First-principles data

1. formation of H2O and Si(OH)(SiH3)(OSiH3)2 from H2O2 and Si(OH)(SiH3)2(OSiH3) in aqueous solution, undissociated molecules at 1 mol/L in pure water, no explicit solvent: PBE0-D3(BJ)/SMD//B3LYP-D4 (remark: checked against only a few measurements) reaction free energy at 25 °C -519.6 kJ/mol